{"formula": "sulvanite Cu3NbTe4", "case": "(311) surface plane", "xc": "r2SCAN", "remark": "may be polar", "E_surf [J/m2]": 0.5}
{"formula": "YNiIn", "sg": "P-62m, no. 189", "case": "(20-21) surface plane, non-spin-polarized", "xc": "r2SCAN", "E_surf [J/m2]": 1.3}
{"formula": "Pt2In3", "sg": "P-3m1, no. 164", "case": "(0001) surface plane", "xc": "r²SCAN+rVV10", "E_surf [J/m2]": 1.3}
{"formula": "Cs2SnF6", "sg": "P-3m1, no. 164", "case": "(01-11) surface plane", "xc": "r2SCAN", "E_surf [J/m2]": 0.2}
{"formula": "MnAlSbO5", "sg": "Pbam, no. 55", "case": "(201) surface plane", "xc": "r²SCAN+U", "E_surf [J/m2]": 0.6}
{"formula": "half-Heusler LiZnAs", "sg": "F-43m, no. 216", "case": "(211) surface plane", "xc": "r²SCAN+rVV10", "E_surf [J/m2]": 0.9}
{"formula": "Sc4SiTe3", "sg": "P2/c, no. 13", "case": "(10-1) surface plane", "xc": "r2SCAN", "E_surf [J/m2]": 0.5}
{"formula": "Sc2InS", "sg": "P63/mmc", "case": "(10-12) surface", "xc": "r2SCAN", "E_surf [J/m2]": 1.2}